First-principles data

Task: estimate the DFT (r2SCAN) result for K2CrH5 (P4/mmm).
Answer: ΔE to next VB (same spin) 0.07 eV

Q: What does DFT (r2SCAN) give for CuWO4 (P21/c)?
A: The ΔE to next VB (same spin) is 0.00 eV.

Q: What does r2SCAN+U+rVV10 give for YAgMnCl6 (P-31c)?
A: The ΔE to next VB (same spin) is 0.00 eV.

Q: What does r2SCAN+rVV10 give for Rb2LiNpS4 (P2/m)?
A: The ΔE to next VB (same spin) is 0.38 eV.

Q: What does DFT (r2SCAN) give for HgMn(SCN)4 (I-4)?
A: The ΔE to next VB (same spin) is 0.18 eV.

Q: What does r2SCAN+rVV10 give for Rb3Ce2HoS6 (C2/m)?
A: The ΔE to next VB (same spin) is 0.00 eV and the E_VBM − E_VBM(opposite spin) is 2.03 eV.

Task: estimate the DFT (r2SCAN) result for LiTcF5 (C2/c).
Answer: ΔE to next VB (same spin) 0.42 eV

Q: What does DFT (r2SCAN) give for CsRbCuF6 (C2)?
A: The ΔE to next VB (same spin) is 0.69 eV and the E_VBM − E_VBM(opposite spin) is 0.62 eV.

Q: What does DFT (r2SCAN) give for iron(III) iodate (P6_3)?
A: The ΔE to next VB (same spin) is 0.00 eV.

Q: What does r2SCAN+rVV10 give for Tl3Ba2UTe6 (C2/m)?
A: The ΔE to next VB (same spin) is 0.01 eV.

Q: What does r2SCAN+U give for iron oxyfluoride (P4_12_12)?
A: The ΔE to next VB (same spin) is 0.16 eV.

Q: What does r2SCAN+rVV10 give for LiTlUSe3 (Cmcm)?
A: The ΔE to next VB (same spin) is 0.00 eV.

Q: What does r2SCAN+U give for SrFe(PO4)2 (P-1)?
A: The ΔE to next VB (same spin) is 0.05 eV.

Task: estimate the r2SCAN+rVV10 result for Pb3TcO6 (Cmc2_1).
Answer: ΔE to next VB (same spin) 0.00 eV

Q: What does r2SCAN+rVV10 give for Na2AgSnCl8 (P-1)?
A: The ΔE to next VB (same spin) is 0.32 eV.

Task: estimate the DFT (r2SCAN) result for AgPt(SO4)2 (C2/m).
Answer: ΔE to next VB (same spin) 0.03 eV